Calculations on substitutional scandium on the titanium site (ScTi) in Al1 Ta1 Ti1 W1 (space group F-43m) (1 in every 8 substituted) with HSE yield a substitution energy of 0.37 eV.
Calculations on substitutional iron on the ruthenium site (FeRu) in Ca2 Ge2 Ni1 Ru1 (space group P-4m2) (1 in every 4 substituted) with AM05 (remark: doubtful: it includes the strain energy of another functional's geometry) yield a substitution energy of 0.45 eV.